Simulation summary

| formula | functional | mean segregation energy ΔE_seg per point defect [eV] | grain boundary energy [J m⁻²] | GB excess volume [Å] |
|---|---|---|---|---|
| Σ3(112) grain boundary in Cu with C at both interstitial site 1 and the roomy substitutional site (2-fold supercell) | PET-MAD (a learned potential) | -0.544 | 0.0982 | 0.725 |